{"formula": "Sn2HgS3(100) slab", "sg": "I4/mmm", "case": "8.1 Å thick", "xc": "DFT-HSE06", "calculated smallest direct gap [eV]": 1.925}
{"formula": "tin dioxide", "sg": "P-3m1", "xc": "rev-vdW-DF2", "effective mass of electrons [m_e]": 0.27, "experiment": "SnO2 (P42/mnm): electron mass = 0.3 m_e (density-of-states)"}
{"formula": "Ti2MoPd", "sg": "Fm-3m", "case": "neutral Pd-on-Ti antisite defect (Pd_Ti), supercell of 32 atoms", "xc": "DFT-PBEsol", "density of states within about 0.4 eV of the Fermi energy [states/eV per atom]": 0.693}
{"formula": "ferrous pyrophosphate", "case": "(010)-oriented film, thickness ≈ 12 Å", "xc": "DFT-HSE06", "remark": "doubtful", "E_vac − E_CBM [eV]": 2.69}
{"formula": "Nb4VN5", "sg": "P-6m2", "case": "neutral vanadium monovacancy (v_V), supercell of 40 atoms", "xc": "vdW-DF2", "density of states within about 0.4 eV of the Fermi energy [states/eV per atom]": 0.296, "spin polarization near the Fermi level [%]": 17.75, "net spin magnetisation per cell [μB]": 1.484, "largest local magnetic moment (spin contribution) [μB]": 0.453}
{"formula": "B2 iron monosilicide(110) slab", "case": "17.4 Å thick", "xc": "HISS", "remark": "doubtful: it includes the strain energy of another functional's geometry", "E_surf [J/m^2]": 2.33}
{"formula": "potassium ditungstate(010) slab", "sg": "P21/c", "case": "6.9 Å thick", "xc": "DFT-r2SCAN", "E_surf [J/m^2]": 0.21}
{"formula": "Fe2AlGe", "sg": "Fm-3m", "case": "substitutional Sb on the Ge site (Sb_Ge), on 1 of 8 sublattice sites", "xc": "DFT-r2SCAN", "energy of substitution [eV]": 0.89}